Simulation summary

When a neutral Ge vacancy in α-quartz GeO2 [P3221] (27-atom cell) is calculated with B3LYP, the computed energy gap between occupied and unoccupied states is 2.816 eV, the total magnetization of the cell is 4 Bohr magnetons and the highest spin magnetic moment among all atomic sites is 0.860 Bohr magnetons. When rhombohedral ScTiBiAlO6 [R3] is calculated with SevenNet-0 (machine-learned potential), the G_Hill is 47.79 GPa, the Hill Young's modulus EH is 128.3 GPa, the elastic stiffness coefficient c11 is 218.8 GPa, the elastic stiffness coefficient c12 is 109.0 GPa, the elastic stiffness coefficient c13 is 94.65 GPa and the elastic stiffness coefficient c33 is 193.3 GPa. When In3GaTeSe3 [P3m1] is calculated with r2SCAN+D3(BJ), the cell length a is 4.031 Å and the unit-cell edge length c is 16.96 Å. We ran WC on Ta substituting for Ti in cubic SrTiO3 [Pm-3m] (1 in 8) (remark: doubtful: it includes the strain energy of another functional's geometry) and found that its substitutional energy is 0.6 eV. We ran PBEsol on a neutral cobalt-on-copper antisite defect (site 1 of 2) in orthorhombic intermetallic CoAgCu2 [Pmm2] (32-atom cell) and found that its mean outward displacement of first-shell atoms from the defect site is -0.017 Å and its maximum atomic displacement in the host lattice is 0.075 Å. When zinc on the aluminum site in rhombohedral YInScAlO6 [R3] (1 in 4) is calculated with r²SCAN, the cell length a is 5.370 Å, the unit-cell edge length c is 13.95 Å, the average of the 6 shortest interatomic distances from the doping site is 2.057 Å and the relative change in volume per atom is 1.612 %. When orthorhombic SrCaTiSnO6 [Pmmm] is calculated with rigid-ion Morse (force field), the highest Γ-point phonon frequency of the simulation cell is 824.0 1/cm. When tetragonal W2S5O [I4/mmm] is calculated with revTPSS (remark: doubtful: it includes the strain energy of another functional's geometry), the alloy formation enthalpy from the Pm-3m parent compounds WO3 and WS3 is 43.45 meV atom⁻¹. We ran r2SCAN+D3(BJ) on a (10-10) surface slab of SiO2 (about 7 Å thick, with Se for the outermost O) and found that its ionization potential is 6.4 eV. We ran PBEsol on trigonal ordered In0.5Ga0.5Sb (11-20) [P3m1] (6.7 Å film) and found that its surface energy is 0.4 J/m². When the (11-20) facet of hexagonal lanthanum scandium germanide (La3ScGe3) [P-6m2] (4.7 Å film) is calculated with PET-OMAD-S (machine-learned potential), the surface energy is 0.8 J/m². We ran PBE on wurtzite GaN [P63mc] and found that its cell length a is 3.219 Å, its unit-cell edge length c is 5.245 Å, its volumetric mass density is 5.906 g/cc, its average nearest-neighbor distance is 1.968 Å and its mean interatomic distance between gallium and its 4 nearest neighbouring atoms is 1.970 Å. Experimentally, it has a = 3.19, c = 5.18 Å (2H) and a density of 6.1 g/cm³ (hexagonal, 293 K). We ran LDA on monoclinic PtPdSe3S [P2_1] and found that its computed band-gap energy is 0.2 eV. When the (11-20) facet of rhombohedral calcium cadmium fluoride (CaCdF4) [R-3m] (5.7 Å film) is calculated with PBE+D4, the surface energy is 0.7 J/m². When orthorhombic ordered PtGe0.5Si0.5 (010) [Pmc2_1] (12.0 Å film) is calculated with PBEsol, the workfunction is 4.7 eV. We ran LDA on zinc-blende BP (110) (6.4 Å film) and found that its electron affinity χ is 5.4 eV. When orthorhombic ordered Hf0.5Zr0.5O2 (100) [Pmmn] (5.4 Å film) is calculated with PBEsol (remark: doubtful: it includes the strain energy of another functional's geometry), the surface energy is 2.0 J/m². We ran MACE-MPA-0 (machine-learned potential) on rhombohedral lanthanum yttrium aluminum oxide (LaYAl2O6) [R32] (remark: doubtful: the cell and its end members may not have kept one structure) and found that its alloy formation enthalpy from the R-3c parent compounds YAlO3 and LaAlO3 is 8.203 meV atom⁻¹. When orthorhombic ordered Ga0.8Al0.2P (100) [Imm2] (7.8 Å film) is calculated with PBE+D4 (remark: doubtful: it includes the strain energy of another functional's geometry), the surface energy is 1.1 J/m². When the (100) facet of orthorhombic calcium tin oxide (Ca2SnO4) [Pbam] (8.6 Å film) is calculated with rigid-ion Morse (force field), the surface energy is 1.7 J/m². When NaTl-type LiZn (111) [Fd-3m] (3.5 Å film) is calculated with PBE (remark: doubtful), the DOS near EF (about ±0.2 eV) is 0.564 states/eV per atom. We ran PBE on Ge substituting for Al in In3BiAlSb3 [R3m] (1 in 4) and found that its cell length a is 4.674 Å, its unit-cell edge length c is 45.60 Å, its average of the 4 shortest interatomic distances from the doping site is 2.824 Å and its relative change in volume per atom is 0.650 %. When arsenic on the tellurium site (next to 1 Cd and 3 Zn) in trigonal ordered Cd0.5Zn0.5Te [P3m1] (5.56% As) is calculated with r²SCAN, the computed widest gap in the density of states around EF is 1.237 eV and the computed energy gap between occupied and unoccupied states is 0.000 eV. We ran HSE06+D3(BJ) on the (11-20) surface of AgGaSbCl [R3m] (4.4 Å film) and found that its electron affinity χ is 3.1 eV.